First-principles data

compound, system, theory, remark, result
aqueous [Fe(C7H6N2)(OH)(H2O)4]²⁺, "octahedral, sextet, ligand bound by 1 ring N, protonated at ring N; ligand, in any protonation state: benzimidazole", ωB97M-V/SMD//B3LYP-D4 with no outer waters, -, "HOMO energy -9.155 eV; LUMO energy level (E_LUMO, potentially a diffuse state) -1.479 eV; ΔG_solv (implicit solvent) -845.4 kJ/mol; dipole moment in the center-of-mass frame 12.65 D"
"Ir(111), with a quarter layer of O in fcc hollows (2×2)", "C atom (bonded to 3 H and C) of intact adsorbed (1,3-cyclohexadiene)(methylcyclopentadienyl)iridium, coverage 0.98 per nm²", RPBE ΔSCF on r²SCAN+rVV10 geometries, "its lab check passed, but had no case like this; the hole is probably overscreened in this small cell", binding energy E_b of the carbon 1s level with respect to the Fermi energy after calibration to one experimental line 286.03 eV
hydroxylated α-Al2O3(0001) (15.3 bridging OH/nm²), "band of the O-H stretch of OH bonded to two Al (the higher in wavenumber of 2 such; 3 modes per cell) at the reacting site before the step O-H* + SiMe3Cl → O-SiMe3* + HCl, lateral cell size 1.4 nm²", r²SCAN+rVV10, -, "average bond length for the stretching mode 0.957 Å; k_∥ (Cartesian, interatomic, along the bond) 51.1 eV/Å²"
"layered hexagonal AlN doped with 8.33 cat% Ga, held flat", "no applied stress, one SQS realization with cell contents Al44Ga4N48", LDA, not checked against measurements, ΔE relative to wurtzite 220.7 meV per formula unit
amorphous Si3N4 surface with 4.3 NH2 nm⁻² and 4.3 NH nm⁻², "reaction [C5H7O2]* + Hf(MeCp)2Me2 → Me* + [C5H7O2]Hf(MeCp)2Me (Hf(MeCp)2Me2 = dimethylbis(methylcyclopentadienyl)hafnium) at a full inhibitor layer of acetylacetone (enol) (bound by Hacac + NH2* → C5H7O2* + NH3; 3.4 per nm²), lateral cell area: 1.16 nm²", r²SCAN+rVV10, "not checked against measurements; from a constrained structure, not a true saddle; its edge-sharing tetrahedra may be unusually reactive; one patch of a glass that a learned potential made; the slab has a lower form", TS energy relative to separated reactants 3.52 eV; E_a from the adsorbed state 4.28 eV
atomic oxygen incorporated interstitially just below the Si-terminated (10-12) facet of TaSi2, "oxygen overlayer of 4.9 atoms/nm² (5 per cell), most loosely bound atom at its most stable interstitial site within a depth of 2.15 Å, others left adsorbed", r²SCAN+rVV10 on rescaled rev-vdW-DF2 geometries, the same calculation in rev-vdW-DF2 missed its lab check on pure metals, energy with respect to surface-adsorbed O 0.94 eV
SiBr2CH3_ads → SiBrCH3_ads + Br_ads on silicon-terminated TiSi2(111) with the C54 structure, -, optB88-vdW//rev-vdW-DF2, the same calculation in rev-vdW-DF2 missed its lab check, forward activation barrier from the adsorbed reactant 0.10 eV
"hydroxylated bixbyite In2O3(111), with 3.4 bridging OH per nm², after replacing 1.1 OH per nm² by F", "reaction OH(surface) + 1/2 F2(g) → F(surface) + 1/2 O2(g) + 1/2 H2(g), lateral cell area of 1.78 nm²", rev-vdW-DF2//r²SCAN+rVV10, not checked against measurements, "coverage-averaged reaction energy, 0 → this coverage -0.66 eV"
single Cu adatom on the Cu_0.75Au_0.25 surface alloy on Cu(111) (alloyed in the top layer only), -, PBEsol, the same calculation in r2SCAN+rVV10 missed its lab check on metal adatoms; the added element's arrangement is assumed, adsorption energy relative to the free atom (negative = bound) -3.056 eV
conversion of adsorbed MoF5 and adsorbed SiI3 into adsorbed MoF4 and adsorbed SiFI3 on Si-terminated tetragonal MoSi2(112), -, harmonic transition-state theory on rev-vdW-DF2, "this method missed its lab check on barriers; an adsorbate has partly split; only an estimate, as no saddle converged", log10 of the reverse reaction rate per site in s⁻¹ at unit coverages and 300 °C -16.6
"Si(SiH3)2(OH)-SiH3 + HO2⁻ reaction in water (Si–Si bond oxidation, silicon cluster model)", "1 further explicit water, etchant at 1 mol/L, multistep oxidation", r²SCAN-D4/SMD//B3LYP-D4, "this method missed its lab check; with so few waters the separated reactants lie too high, so the etchant seems too reactive", activation free energy at 25 °C (largest rise from the reactants or any earlier minimum) 32.0 kJ/mol; decadic logarithm of the Eyring–Polanyi rate per bond in s⁻¹ at 25 °C with etchant at 1 mol dm⁻³ 7.2
vapor-phase oxidative addition (OA) step Ru(CH2CHCHCH2)(CO)2 + SiH2Cl2 → Ru(CH2CHCHCH2)(SiH2Cl)Cl(CO)2, -, ωB97M-V//ωB97X-D3(BJ), this method missed its lab check on activation energies, activation enthalpy at 298 K relative to the separated reactants on the singlet surface -16.4 kJ/mol